SrLa2Pt9 (space group R-3m) by r2SCAN → volume 19.4 Å³/atom
Y3RhPt2Ga2Sn (space group Amm2) by r2SCAN → volume 20.0 Å³/atom
K2ThI2Br4 (space group I4/mmm) by r²SCAN+rVV10 → volume 39.3 Å³/atom
Ba3Ga4Ge4 (space group C2/m) by r2SCAN → volume 25.8 Å³/atom